formula & space group & system & functional & remark & ⁵⁵Mn isotropic hyperfine coupling constant [MHz] & dipolar part T of the ⁵⁵Mn hyperfine interaction (A∥ = a_iso + 2T) [MHz] \\
\hline
zinc blende Si0.5Ge0.5 & - & manganese incorporated on the silicon sublattice, an ordered alloy, charge -1, spin 2, about Cs symmetry, nucleus: Mn with 4 Ge at 2.46 to 2.52 Å, part of the defect and with the most spin & DFT-HSE06 & transition-metal guests' couplings missed their lab check; may be spin-contaminated; the orbital term is left out, and may be large & -50.8 & -10.2 \\
wurtzite GaN & P63mc & Mg on Ga's site next to Mn on Ga's site, charge 0, spin 3/2, about Cs symmetry, nucleus: Mn with 4 N at 1.81 to 1.94 Å, part of the defect and with the most spin & PBEsol on HSE06 geometries & transition-metal guests' couplings missed their lab check; the orbital term is left out, and may be large & -83.9 & -38.7 \\